Computed values

a-InGaZnO4 model prepared by cooling at 270 K/ps, O atom (bonded to 2 In and 2 Ga at 1.88 to 2.35 Å), undefected host, quenched structure no. 6; LAK on r2SCAN geometries (remark: such values missed their lab check; a learned potential made the glass); ¹⁷O quadrupole coupling constant (C_Q): 3.25 MHz